Calculated properties

HSE06-D3(BJ) on r2SCAN+rVV10 geometries predicts that a parallel bilayer of ZrSe2 on GaSe in AbbA AbC stacking (stacking listed bottom to top, anions in uppercase, layers strained to a common in-plane lattice constant) (remark: not checked against measurements; sensitive to the layer spacing, which this method didn't relax) has a total energy with respect to AbbA BcA stacking of 119.61 meV per unit cell.

HSE06-D3(BJ) on r2SCAN+rVV10 geometries predicts that a parallel bilayer of SnS2 on GaSe midway between AbbA BcA and AbbA CaB stacking (sites lettered from the bottom, anions in capitals, strained to a common lattice) (remark: not checked against measurements; sensitive to the layer spacing, which this method didn't relax) has a total energy with respect to AbbA BcA stacking of 25.61 meV per unit cell.